{"compound": "InP", "system": "Au replacing In (AuIn), charge -2", "method": "DFT-r2SCAN", "separation between the gold atom and each of its 4 nearest phosphorus atoms [Å]": 2.44, "Au–P bond-stretching stiffness for each of the 4 P atoms closest to Au [eV/Å²]": 3.4}